Cs2RbF3 in Immm / r2SCAN shifted to the HSE06 gap / onset of direct absorption at 1 per μm: 7.65 eV / calculated onset above band gap: 0.37 eV / onset of direct absorption at 10 per μm: 8.36 eV / direct absorption at 589 nm: 0.00 per μm / efficiency of an ideal solar cell 0.5 μm thick by direct absorption: 0.0 %
monoclinic Dy1 La1 Rb2 Se4 in P2/m / r2SCAN+rVV10 shifted to the HSE06 gap (remark: 4f levels left out) / onset of direct absorption at 1 per μm: 3.22 eV / calculated onset above band gap: 0.42 eV / onset of direct absorption at 10 per μm: 3.45 eV / direct absorption at 589 nm: 0.00 per μm / efficiency of an ideal solar cell 0.5 μm thick by direct absorption: 2.4 %
orthorhombic CuC2O4·3H2O in Pcca / r2SCAN+rVV10 shifted to the HSE06 gap / onset of direct absorption at 1 per μm: 3.91 eV / calculated onset above band gap: 0.01 eV / onset of direct absorption at 10 per μm: 3.92 eV / direct absorption at 589 nm: 0.00 per μm / efficiency of an ideal solar cell 0.5 μm thick by direct absorption: 0.1 %
trigonal Br6 K1 Rb1 Th1 in P-31c / r2SCAN+rVV10 shifted to the HSE06 gap / onset of direct absorption at 1 per μm: 5.85 eV / calculated onset above band gap: 0.17 eV / onset of direct absorption at 10 per μm: 5.89 eV / direct absorption at 589 nm: 0.00 per μm / efficiency of an ideal solar cell 0.5 μm thick by direct absorption: 0.0 %
Fe2Mo3O12 in P-1 / r2SCAN+U shifted to the HSE06 gap / onset of direct absorption at 1 per μm: 3.72 eV / calculated onset above band gap: 0.09 eV / onset of direct absorption at 10 per μm: 3.99 eV / direct absorption at 589 nm: 0.00 per μm / efficiency of an ideal solar cell 0.5 μm thick by direct absorption: 0.5 %
monoclinic B2 Cu5 O10 Sn1 in P21/c / r2SCAN shifted to the HSE06 gap / onset of direct absorption at 1 per μm: 3.58 eV / calculated onset above band gap: 0.18 eV / onset of direct absorption at 10 per μm: 3.81 eV / direct absorption at 589 nm: 0.00 per μm / efficiency of an ideal solar cell 0.5 μm thick by direct absorption: 1.0 %
triclinic C12H8CdN8S2 in P-1 / r2SCAN+rVV10 shifted to the HSE06 gap / onset of direct absorption at 1 per μm: 4.55 eV / calculated onset above band gap: 0.29 eV / onset of direct absorption at 10 per μm: 4.74 eV / direct absorption at 589 nm: 0.00 per μm / efficiency of an ideal solar cell 0.5 μm thick by direct absorption: 0.0 %
orthorhombic H2 I1 K1 Se1 in Pmma / r2SCAN+rVV10 shifted to the HSE06 gap / onset of direct absorption at 1 per μm: 4.73 eV / calculated onset above band gap: 0.08 eV / onset of direct absorption at 10 per μm: 5.34 eV / direct absorption at 589 nm: 0.00 per μm / efficiency of an ideal solar cell 0.5 μm thick by direct absorption: 0.0 %
LiH2SI in Pmma / r2SCAN shifted to the HSE06 gap + SOC / onset of direct absorption at 1 per μm: 4.84 eV / calculated onset above band gap: 0.35 eV / onset of direct absorption at 10 per μm: 5.09 eV / direct absorption at 589 nm: 0.00 per μm / efficiency of an ideal solar cell 0.5 μm thick by direct absorption: 0.0 %
triclinic C6H8GdNO9S in P-1 / r2SCAN+rVV10 shifted to the HSE06 gap / onset of direct absorption at 1 per μm: 4.03 eV / calculated onset above band gap: 0.01 eV / onset of direct absorption at 10 per μm: 4.05 eV / direct absorption at 589 nm: 0.00 per μm / efficiency of an ideal solar cell 0.5 μm thick by direct absorption: 0.0 %
orthorhombic Ga2 Ge1 Li2 S6 in Fdd2 / r2SCAN shifted to the HSE06 gap / onset of direct absorption at 1 per μm: 3.91 eV / calculated onset above band gap: 0.17 eV / onset of direct absorption at 10 per μm: 4.22 eV / direct absorption at 589 nm: 0.00 per μm / efficiency of an ideal solar cell 0.5 μm thick by direct absorption: 0.1 %
monoclinic Ag1 O11 P3 V2 in C2/c / r2SCAN+U shifted to the HSE06 gap / onset of direct absorption at 1 per μm: 3.06 eV / calculated onset above band gap: 0.17 eV / onset of direct absorption at 10 per μm: 5.19 eV / direct absorption at 589 nm: 0.00 per μm / efficiency of an ideal solar cell 0.5 μm thick by direct absorption: 3.9 %